Mo3VSe3Te5 [P3m1, #156], at a pressure of 1.5 GPa by PBEsol+DMFT => calculated energy band gap 0.00 eV
PtZn3 [I4/mmm, #139] by HSE12 => calculated energy band gap 0.00 eV
Y2TiMoCSi2 [Cm, #8] by HSE12+SOC => calculated energy band gap 0.00 eV
La4Fe4AlGa [C2, #5] by HSE06 => calculated energy band gap 0.00 eV
CsAs4N3O6 [P6/mmm] by DD-r2SCANH => calculated energy band gap 5.36 eV
C9H7As3 [P-1, #2] by r2SCAN+D3(BJ) => calculated energy band gap 0.95 eV
K3AlF6 [I4/m] by HSE06 => calculated energy band gap 8.70 eV
GaCuSO [R3m, #160] by SOGGA11-X => calculated energy band gap 3.14 eV
Sn2Cd2SeTe3 [Cmmm, #65], same cell size and shape as Sn2Ge2SeTe3 by HSE06 => calculated energy band gap 0.00 eV
SrInAlSe4 [P4/nbm, #125], same cell size and shape as SrGaAlSe4 by HSE06 => calculated energy band gap 2.72 eV
Rh3ReAs4 [Pm, #6], ε_biax = +2% in the (001) plane by vdW-DF-C09 => calculated energy band gap 0.00 eV
Cu2CdSiS2Te2 [C2, #5] by HSE12 => calculated energy band gap 1.94 eV
Cs2CrOBr5 [I4mm, #107] by r²SCAN => calculated energy band gap 0.56 eV
Co2Pt2Ni [Imm2, #44] by SCAN+rVV10 => calculated energy band gap 0.00 eV
AgInSnTe4 [I-4, #82] by HSE06 => calculated energy band gap 1.37 eV
cubic Mn3Ga [Fm-3m], +1% biaxial strain in the (111) plane by r²SCAN => calculated energy band gap 0.00 eV; vs expt.: unstrained Mn3Ga (tetragonal DO22, I4/mmm): band gap = 0 eV (a metal, no gap)